Computed values

NiPt4 (space group I4/m), (101) surface by r²SCAN => surface energy per unit area 1.95 J/m^2
P4O7Se (space group P-1, no. 2), (1 0 -1) face by r2SCAN+D4 => surface energy per unit area 0.12 J/m^2
HfZr2C3 (space group P-3m1, no. 164), (10-12) face by r²SCAN => surface energy per unit area 1.77 J/m^2
Ti3NbIn2N2 (space group P3m1, no. 156), (01-11) face by r²SCAN => surface energy per unit area 1.62 J/m^2
Na2AuBi2 (space group C2/m), (10-1) surface by r²SCAN => surface energy per unit area 0.30 J/m^2
Pt2HfSi (space group Pnma, no. 62), (1 0 1) face by r²SCAN => surface energy per unit area 1.96 J/m^2
CeFe2H6 (space group Cmmm, no. 65), (0 2 1) face by r²SCAN => surface energy per unit area 0.76 J/m^2
V3Ga2N (space group P4_132, no. 213), (2 2 1) face by r²SCAN => surface energy per unit area 1.92 J/m^2
zinc-blende CdSe (space group F-43m), (110) surface by r2SCAN+rVV10 => surface energy per unit area 0.48 J/m^2
L21 Co2ZrAl, (2 2 1) face by r²SCAN => surface energy per unit area 2.49 J/m^2
ScMoSi (space group P-62m), (21-31) surface by r²SCAN => surface energy per unit area 2.10 J/m^2
BeGeN2 (space group Pna2_1, no. 33), (1 1 0) face by r2SCAN+rVV10 => surface energy per unit area 2.35 J/m^2
UMg3Ni8 (space group R3m, no. 160), (0001) face by r²SCAN => surface energy per unit area 1.81 J/m^2
Pr2IrSi3 (space group P6/mmm), (11-21) surface by r²SCAN => surface energy per unit area 1.42 J/m^2
Sm4InS2 (space group Cmcm), (130) surface by r2SCAN+rVV10 => surface energy per unit area 1.00 J/m^2
CaNb3O8 (space group Cm, no. 8), (0 1 0) face by r²SCAN => surface energy per unit area 0.75 J/m^2
ScNi2Si2 (space group I4/mmm), (112) surface, no spin by r²SCAN => surface energy per unit area 1.87 J/m^2
AsSe2 (space group C2, no. 5), (1 1 1) face by r2SCAN+rVV10 (remark: may be polar) => surface energy per unit area 0.39 J/m^2
ZrTi2Ni (space group Cmcm), (130) surface, no spin by r²SCAN => surface energy per unit area 2.19 J/m^2
Ni5Ge (space group Cmme, no. 67), (1 1 1) face by r²SCAN => surface energy per unit area 2.15 J/m^2
Ag2Ga2TeS3 (space group C2, no. 5), (2 0 -1) face by r2SCAN+rVV10 => surface energy per unit area 0.51 J/m^2
Ag2CdGeS4 (space group Pmn21), (110) surface by r2SCAN+rVV10 => surface energy per unit area 0.41 J/m^2
CsLiCd3O4 (space group Cm, no. 8), (2 0 -1) face by r²SCAN (remark: may be polar) => surface energy per unit area 0.59 J/m^2
rosiaite-type CaSb2O6, (10-11) face by r²SCAN => surface energy per unit area 1.06 J/m^2